DFT results

According to r2SCAN+rVV10, the ligand transfer F* + GeCl4 → Cl* + GeFCl3, which hands Cl to a top Al atom (originally bonded to 5 F) on (01-12) surface of α-AlF$_3$ at its pentacoordinate site (A = 1.92 nm² per surface cell) has a Bader charge of the reacting F atom at the transition state of -0.83 e, a Bader charge of the reacting Ge atom at the transition state of 2.06 e and a Bader charge of the reacting Cl atom at the transition state of -0.67 e.
According to transition-state theory on r2SCAN-D4//PBE0-D3(BJ), the gas-phase reaction Ir(MeCp)(CO)2 + NH3 → Ir(NH2)(CO)2 + MeCpH (remark: not checked against measurements; the saddle lies below the separated products; the barrier from the reactants' complex may be much higher) has a log10 of the rate per molecule in s⁻¹ under 100 Pa of the co-reactant (200 °C) of -8.1, a log10 of the rate per molecule in s⁻¹ under 100 Pa of the co-reactant (300 °C) of -6.4 and a log10 of the rate per molecule in s⁻¹ under 100 Pa of the co-reactant (400 °C) of -5.1.
According to scalar-relativistic Hartree-Fock, an isolated pair of neutral Fe and I atoms (lowest electronic state found, relative to the separate atoms) (remark: not checked against measurements) has an interaction energy (0.3 Å apart) of 8585.1 eV, an interaction energy (0.35 Å apart) of 5806.0 eV, an interaction energy (0.4 Å apart) of 4071.3 eV, an interaction energy (0.45 Å apart) of 2934.1 eV, an interaction energy (0.5 Å apart) of 2108.3 eV and an interaction energy (0.6 Å apart) of 1134.8 eV.
At the PBE0-D3(BJ)/SMD//B3LYP-D4 with 12 explicit outer waters level, the aqueous complexation of [Ru(H$_2$O)$_6$]³⁺ with the dianion C$_7$H$_4$O$_3$²⁻ yielding [Ru(C$_7$H$_4$O$_3$)(H$_2$O)$_4$]⁺ plus 2 H$_2$O (ligand, in any protonation state: salicylate) (remark: the same calculation in ωB97M-V/SMD missed its lab check; the method's mean absolute error on like measurements is 2.2 log units) shows a log10 of the binding constant at 25 °C of 18.8.
At the r2SCAN+rVV10 level, GeCl4 adsorbed on dried amorphous SiO$_2$ surface exposing strained Si sites (free OH density 1.4 nm⁻²) (slab cell with a surface area of 1.45 nm²) (remark: one patch of a glass that a learned potential made; the slab has a lower form) shows a shortest distance from the molecule's Cl to the surface's H of 2.69 Å and a net Bader charge of the adsorbed molecule of 0.03 e.
According to B2GP-PLYP-D3(BJ)//ωB97X-D3(BJ), the process ICN(g) + e⁻ → CN(g) + I⁺(g) + 2e⁻ (parent molecule: cyanogen iodide) (remark: this method's mean absolute error is over its lab check's limit) has a thermochemical threshold energy at 0 K of 13.71 eV.
According to harmonic transition-state theory on r2SCAN+rVV10//rev-vdW-DF2, the reaction H2O* → OH* + H* on Al/Ni-terminated NiAl(110) precovered with 10.7 O per nm² (0.94 nm² cell) (remark: the same calculation in rev-vdW-DF2 missed its lab check on clean surfaces' barriers; the barrier may be too high, as the path starts above the reactants' lowest state; the surface itself rearranges; any barrier to entering the layer is left out) has a log10 of the reaction probability per collision from the gas (300 °C, if the layer doesn't block it) of -0.1.
At the r2SCAN+rVV10 level, a Pca2_1 Hf$_{0.5}$Zr$_{0.5}$O$_2$(111) ferroelectric capacitor with Mo(111) electrodes under short-circuit boundary conditions (6-cation-layer monodomain ordered-alloy film, abrupt interfaces, body-centered cubic molybdenum strained to match, cubic fluorite as the polarization reference) (remark: the same calculation in HSE06 missed its lab check; the electrode is strained by up to 7.2%) shows an electron barrier (interface that the polarization points away from) of 0.89 eV, an electron barrier (interface that the polarization points toward) of 1.20 eV, a hole barrier (interface that the polarization points away from) of 3.72 eV and a hole barrier (interface that the polarization points toward) of 3.40 eV.